When Nb<sub>2</sub>MoSi<sub>2</sub> (P4/mbm) is calculated with HISS, the computed E<sub>gap</sub> is 0.0 eV.
We ran HSE on the CaScSe<sub>2</sub> (100) surface (P4/nmm) (9.9 Å film) and found that its computed E<sub>gap</sub> is 0.0 eV.
When CaSn<sub>4</sub>Se<sub>6</sub> (Cmm2) is calculated with r²SCAN, the computed E<sub>gap</sub> is 0.0 eV.
We ran HSE on Ba4Mo2S7O (C2/m) (remark: doubtful: a missing or small moment may come from starting with too little spin, or none) and found that its computed E<sub>gap</sub> is 0.0 eV.
We ran HSE on the Cr<sub>3</sub>CAs (110) surface (Cmcm) (5.6 Å film) (remark: not the ground state) and found that its computed E<sub>gap</sub> is 0.0 eV.
When Cu<sub>2</sub>CrS<sub>4</sub> (P-42m) is calculated with HISS, the computed E<sub>gap</sub> is 1.4 eV.
When the AgSnBi (100) surface (I4mm) (5.0 Å film) is calculated with HSE, the computed E<sub>gap</sub> is 0.0 eV.
We ran HSE on a (10-10)-oriented slab of FePt<sub>2</sub> (about 13 Å thick, with Cr for the outermost Fe) and found that its computed E<sub>gap</sub> is 0.0 eV.
When the (110) surface of Sn5SSe4 (I4/mmm) (11.8 Å film) is calculated with MS1, the computed E<sub>gap</sub> is 0.7 eV.
We ran HSE on the VCr<sub>2</sub>Mn (100) surface (I4/mmm) (4.0 Å film) and found that its computed E<sub>gap</sub> is 0.0 eV.
We ran HSE on Rb3RhCl2F4 (C2/m) and found that its computed E<sub>gap</sub> is 3.8 eV.
We ran r²SCAN on the (101) surface of Hf4IrAs (P4/mcc) (6.3 Å film) and found that its computed E<sub>gap</sub> is 0.0 eV.